monoclinic hafnium oxide (P2_1/c, monoclinic), Lu-Li pair (Lu_{Hf}–Li_{i}) by HSE06 hybrid DFT (remark: shallow levels aren't counted) → upper limit of the stable charge-state range 1 e